Computed values

At the PET-OMAD-S (machine-learned potential) level, the (11-20) facet of rhombohedral RhPtCu2 (No. 160) (8.0 Å film) shows a surface energy of 2.19 J/m². At the rev-vdW-DF2 level, the (010) surface of Sr2PdAuIn4 (Amm2) (4.6 Å film) (remark: doubtful: it includes the strain energy of another functional's geometry) shows a surface energy of 0.89 J/m². At the r2SCAN level, the (110) surface of TiHfCN (P4/mmm) (4.4 Å film) shows a surface energy of 1.77 J/m². According to r2SCAN, the (110) facet of cubic Hf2CuGa (No. 225) (9.2 Å film) has a surface energy of 1.82 J/m². According to HSE12, the (101) facet of tetragonal Ag9Cu (No. 83) (6.8 Å film) (remark: doubtful: it includes the strain energy of another functional's geometry) has a surface energy of 0.96 J/m². At the PBEsol level, the (101) facet of tetragonal Ta2Mo3 (No. 123) (12.5 Å film) shows a surface energy of 3.61 J/m². At the PBEsol level, the (001) facet of cubic Al5S8 (No. 216) (4.9 Å film) shows a surface energy of 0.21 J/m². At the PBEsol level, the (110) surface of TiNb2Mo3 (P4/mmm) (6.7 Å film) shows a surface energy of 2.72 J/m². At the SevenNet-l3i5 (machine-learned potential) level, the (010) facet of orthorhombic V3C (No. 62) (9.8 Å film) shows a surface energy of 3.11 J/m². According to HSE06, the (110) facet of monoclinic Ni3Bi2Te2 (No. 12) (11.3 Å film) (remark: doubtful: it includes the strain energy of another functional's geometry) has a surface energy of 0.51 J/m². At the r²SCAN+SOC level, the (10-10) facet of hexagonal MoPt5 (No. 189) (8.3 Å film) (remark: doubtful: it includes the strain energy of another functional's geometry) shows a surface energy of 2.10 J/m². At the optB88-vdW level, the (010) facet of orthorhombic Hg2ZnS3 (No. 36) (10.5 Å film) (remark: doubtful: it includes the strain energy of another functional's geometry) shows a surface energy of 0.40 J/m². According to PBEsol, the (0001) facet of rhombohedral Fe4CoAl2 (No. 166) (17.3 Å film) has a surface energy of 3.18 J/m². At the PBEsol level, the (010) surface of Pd2B (Pnnm) (5.1 Å film) shows a surface energy of 1.91 J/m². According to PBEsol, the (100) facet of orthorhombic Ti7Rh (No. 71) (7.7 Å film) has a surface energy of 2.15 J/m². At the PBEsol level, the (100) facet of tetragonal Pd7In (No. 139) (3.9 Å film) shows a surface energy of 1.80 J/m². At the r2SCAN level, the (100) facet of orthorhombic lead dioxide (No. 62) (8.1 Å film) shows a surface energy of 0.64 J/m². At the PET-OMat-S (machine-learned potential) level, the (11-20) surface of NiSiP2 (P3m1) (6.9 Å film) shows a surface energy of 0.88 J/m². At the LDA level, the (001) facet of tetragonal Ca2RhN2 (No. 139) (12.2 Å film) (remark: doubtful: it includes the strain energy of another functional's geometry) shows a surface energy of 1.02 J/m². At the PBEsol level, the (11-20) surface of MgZn3Se3Te (P3m1) (6.2 Å film) shows a surface energy of 0.36 J/m². At the PBEsol level, the (001) facet of cubic NbMo (No. 227) (12.8 Å film) shows a surface energy of 3.39 J/m². According to vdW-DF3-opt1, the (11-20) surface of CsTlZn2Sb2 (P-3m1) (4.5 Å film) (remark: doubtful: it includes the strain energy of another functional's geometry) has a surface energy of 0.43 J/m². According to vdW-DF-C09, the (101) facet of tetragonal Sr2PdIn2Sn4 (No. 139) (11.4 Å film) (remark: doubtful: it includes the strain energy of another functional's geometry) has a surface energy of 0.75 J/m². According to PET-OMat-S (machine-learned potential), the (100) facet of tetragonal Ni3Fe (No. 129) (6.1 Å film) has a surface energy of 2.44 J/m².